Simulation summary

* HgMnS2 (space group I-42d): r2SCAN+rVV10 formation energy -0.65 eV/atom
* Br7Ni2Rb3 (space group I4/mmm): DFT-r2SCAN formation energy -1.32 eV/atom
* BaF4Fe (space group I4/mcm): r2SCAN+U formation energy -3.30 eV/atom
* BeFe2Si2 (space group I4mm): DFT-r2SCAN formation energy -0.26 eV/atom